DFT results

HSE06 on r2SCAN geometries predicts that a Zn atom (bonded to 5 O; 2.68 Å from the defect) at an O vacancy (charge +2; the missing O was bonded to 2 In and 2 Zn; nearest metals In at 2.4 Å, In at 2.7 Å, Zn at 2.7 Å, Zn at 2.7 Å and Zn at 2.7 Å) in a-In-Zn-O (cation ratio In:Zn = 1:1) (remark: such values missed their lab check; a learned potential made the glass) has a quadrupole coupling C_Q of ⁶⁷Zn of 18.7 MHz.